Calculated properties

We ran GGA-PBEsol on a sheet of W2Se3S (+0.5% biaxial strain in its plane) (remark: doubtful) and found that its conduction band minimum below the vacuum level is 3.8 eV.

When a freestanding sheet of Hf3SnS8 is calculated with r²SCAN, the conduction band minimum below the vacuum level is 6.4 eV.

We ran HSE on a freestanding sheet of gold monochloride and found that its conduction band minimum below the vacuum level is 3.1 eV.

We ran LDA on a freestanding sheet of Sn3Ge5S4Se4 (remark: doubtful) and found that its conduction band minimum below the vacuum level is 4.2 eV.